DFT results

PBEsol gives the H-decorated Σ7(321)/[1̄11] STGB in fcc-Rh (segregant areal density 1.23 nm^-2) (remark: the same calculation in r2SCAN missed its lab check) a ΔE_seg of the lowest-energy segregation site vs. the most stable bulk Rh site (negative = favourable) of -0.26 eV.